Q: What does r²SCAN+rVV10 give for the tantalum diarsenide (20-1)/AlInAs2 (100) [zincblende (110)] interface?
A: The shortest interatomic distance across the interface is 2.41 Å and the interface dipole potential is 0.65 eV.

Task: estimate the r²SCAN+rVV10 result for Pnma LaScO3(100) on Pm-3m FeCo(110) (remark: an idealized interface; this method failed its lab check).
Answer: inverse areal capacitance of the interface with ions free to relax 0.2 m²/F and EOT increase with ions allowed to relax 0.1 Å

Q: What does a dielectric-dependent hybrid+SOC give for the strontium zirconate/strontium stannate heterojunction, pseudomorphic on SrZrO3(001) (remark: this method failed a lab check: barrier for electrons)?
A: The CBO (second layer − the first layer) is -1.972 eV.

Task: estimate the r²SCAN+rVV10 result for the ZrNi3 (0001)/PdCoO2 (0001) interface.
Answer: work of separation W_sep 4.80 J/m2, shortest interatomic distance across the interface 2.41 Å and ΔΦ (film relative to the substrate) 0.17 eV